Simulation summary

| Formula | Space group | Case | Theory | Remark | Result |
|---|---|---|---|---|---|
| tetragonal Mo5Si3 | I4/mcm | W5Si3-type, uniaxial tension along [001], other stress components relaxed | DFT (r2SCAN) | past the first instability in r2SCAN | E_strain at tensile strain ε = 25% 441.0 meV atom⁻¹; E_strain at tensile strain ε = 27.5% 498.2 meV atom⁻¹; E_strain at tensile strain ε = 30% 555.6 meV atom⁻¹; E_strain at tensile strain ε = 32.5% 613.3 meV atom⁻¹; E_strain at tensile strain ε = 35% 671.1 meV atom⁻¹; E_strain at tensile strain ε = 37.5% 728.9 meV atom⁻¹ |
| InAs | F-43m | in compression along [110], other stresses relaxed | DFT (r2SCAN) | past the first instability in r2SCAN | strain energy at 14% compressive strain 170.9 meV atom⁻¹; strain energy at 16% compressive strain 229.1 meV atom⁻¹; strain energy at 18% compressive strain 294.9 meV atom⁻¹; strain energy at 19% compressive strain 328.9 meV atom⁻¹; strain energy at 20% compressive strain 360.9 meV atom⁻¹ |